{"compound": "wurtzite-structure Al₀.₆₇Sc₀.₃₃N with 16.7% of its cation sites occupied by B", "system": "(0001) film, biaxial strain ε = +2%, one quasi-random cation arrangement in an Al₂₄Sc₁₆B₈N₄₈ cell", "method": "r2SCAN+rVV10", "mean Born effective charge of N (perpendicular to c) [e]": -2.79, "mean Born effective charge of N (along c) [e]": -2.96}
{"compound": "wurtzite-structure Al₀.₇₅Sc₀.₂₅N with 8.33% of its cation sites occupied by B", "system": "σ = 0, Al₃₂Sc₁₂B₄N₄₈ SQS (one configuration), homogeneous P reversal, wurtzite → h-BN-like → inverted wurtzite", "method": "HSE06 on r2SCAN+rVV10 geometries", "remark": "not checked against measurements", "switching barrier [meV per formula unit]": 164.1}
{"compound": "monoclinic hafnium(IV) oxide", "space_group": "P2₁/c, No. 14", "system": "As_{Hf}, charge +1, atom: O with 3 Hf at 2.04 to 2.09 Å, 2.9 Å from the defect", "method": "r2SCAN ΔSCF", "remark": "such values missed their lab check", "core-level O 1s binding-energy shift (relative to the same site in the perfect crystal) [eV]": -0.56, "core-level O 1s binding-energy shift (relative to the mean over O's sites in the perfect crystal) [eV]": -0.32, "initial-state part of the O 1s shift (relative to the same site in the perfect crystal) [eV]": -0.62, "final-state (screening) part of the O 1s shift (relative to the same site in the perfect crystal) [eV]": 0.06}
{"compound": "splitting of a free GeF(OH)₃ molecule into neutral Ge(OH)₃ and F fragments", "method": "ωB97M-V//ωB97X-D3(BJ)", "remark": "not checked against measurements", "bond dissociation energy at 0 K [eV]": 5.43}
{"compound": "amorphous indium gallium zinc oxide with an atomic ratio of In:Ga:Zn = 4:2:3", "system": "O atom (of a hydroxyl; neighbours In at 2.14 Å (which has 6 O), In at 2.18 Å (6 O), In at 2.22 Å (6 O); H at 1.020 Å; 1.02 Å from the defect) at interstitial H (charge -1; as a hydroxyl; nearest metals Zn at 2.4 Å, Zn at 2.6 Å, Ga at 2.7 Å, In at 2.8 Å and In at 2.8 Å)", "method": "r²SCAN", "remark": "such values missed their lab check; a learned potential made the glass; metals trap two of the electrons, and in HSE06 such forms are almost never as stable as charge +1", "quadrupole coupling C_Q of ¹⁷O [MHz]": -3.59, "field-gradient asymmetry η": 0.37}
{"compound": "amorphous indium gallium zinc oxide with an atomic ratio of In:Ga:Zn = 1:3:2", "system": "O atom (bonded to 1 In and 3 Zn; 2.99 Å from the defect) at an O vacancy (charge 0; the missing O was bonded to 1 In, 1 Ga and 1 Zn; nearest metals Ga at 1.4 Å, Zn at 1.6 Å, In at 2.4 Å, Ga at 3.1 Å and In at 3.4 Å)", "method": "r²SCAN", "remark": "not checked against measurements; a learned potential made the glass; with the core hole its sign may differ", "initial-state O 1s binding-energy shift (relative to its element's mean in the defect-free film) [eV]": -0.15, "initial-state O 1s binding-energy shift (relative to the same atom without the defect) [eV]": 0.11}
{"compound": "surface reaction Rh(CO)₂(a) → Rh(CO)(a) + CO(a) on Si-terminated MnP-structured RhSi(011) (axes b < a < c)", "method": "r2SCAN+rVV10//rev-vdW-DF2", "remark": "the same calculation in rev-vdW-DF2 missed its lab check", "activation barrier from the adsorbed reactant [eV]": 1.05}
{"compound": "adsorbed CO on Al-terminated RuAl(100)", "method": "rev-vdW-DF2", "remark": "this method missed its lab check on binding energies", "harmonic free energy of adsorption at 10 Pa (200 °C) [eV]": 0.24, "harmonic free energy of adsorption at 10 Pa (300 °C) [eV]": 0.46, "harmonic free energy of adsorption at 10 Pa (400 °C) [eV]": 0.68}
{"compound": "CCH₂CH₂CO* + O* → CCHCH₂CO* + OH* step on the (0001) surface of Ru", "method": "optB88-vdW//rev-vdW-DF2", "remark": "the same calculation in rev-vdW-DF2 missed its lab check", "activation barrier from the separately adsorbed reactants [eV]": 1.67}
{"compound": "gas-phase reaction GeH3(OSiMe3) → GeH3 + OSiMe3", "method": "ωB97M(2)//PBE0-D3(BJ)", "remark": "not checked against measurements", "bond dissociation enthalpy at 298 K [kJ/mol]": 437.9}
{"compound": "scission of SiH₃F* into SiH₃* and F* on the (011) face of IrSi terminated by Si (axes b < a < c)", "method": "harmonic transition-state theory on rev-vdW-DF2", "remark": "this method missed its lab check on barriers; it probably has a faster way to split", "log10 of the forward rate constant in s⁻¹ (200 °C)": 7.6, "log10 of the forward rate constant in s⁻¹ (300 °C)": 8.4, "log10 of the forward rate constant in s⁻¹ (400 °C)": 8.9, "log10 of the backward rate constant in s⁻¹ (300 °C, per site at unit coverages)": -4.7, "log10 of the reaction probability per collision from the gas (300 °C)": -4.3}
{"compound": "silicon dangling bond with three oxygen back bonds near the interface between SiO₂ and the polar surfaces of 4H-SiC", "system": "4.6 Å into the amorphous SiO2 from interface 1, the Si face, (0001), of 4H-SiC against SiO2, total charge 0, reaction: Si• + H2 → Si-H + H", "method": "RPBE", "remark": "one path at one site in one model; the same calculation in HSE06 missed its lab check", "forward barrier [eV]": 0.57, "reverse barrier [eV]": 0.05, "reaction energy (final less initial state) [eV]": 0.51}